Q: What does HISS give for the O-site N dopant in a-InGaZnO4 (E_F at CBM, vs. ½N2 and ½O2, original O-site coordination: 1 Ga (1.83 Å) + 3 In (2.11, 2.18, 2.27 Å)) (remark: a learned potential made the glass; not checked against measurements, and a related check on crystals missed; one site in one model)?
A: The formation energy (charge +1) is 6.43 eV and the formation energy (charge -1) is 3.64 eV.

Task: estimate the rev-vdW-DF2 result for Rh(CH3NC(CH3)NCH2)(CO)2 adsorbed on Rh(111) (remark: this method missed its lab check; a bond is so stretched that an adsorbate may be little more than its pieces; a ligand is bound by another atom than usual).
Answer: formation energy (against Rh(s), CH4(g), NH3(g), H2O(g) and H2(g)) 5.84 eV

Task: estimate the optB88-vdW//rev-vdW-DF2 result for adsorbed Si atom on Mo(321) (remark: the same calculation in rev-vdW-DF2 missed its lab check).
Answer: formation energy (against SiH4(g) and H2(g)) -1.64 eV

Q: What does RPBE//rev-vdW-DF2 give for incoming O atom adsorbed on Ru(0001) with 5.9 CO per nm² already on the surface (1.02 nm² surface supercell) (remark: the same calculation in rev-vdW-DF2 missed its lab check on clean surfaces)?
A: The formation energy (against H2O(g) and H2(g)) is 0.03 eV and the change in adsorption energy from the clean surface (positive if weaker) is 0.21 eV.

Task: estimate the r2SCAN+rVV10//rev-vdW-DF2 result for Mo(C6H6) adsorbed on the Si-terminated Mo3Si(110) surface (remark: the same calculation in rev-vdW-DF2 missed its lab check).
Answer: formation energy (against Mo(s), CH4(g) and H2(g)) 6.00 eV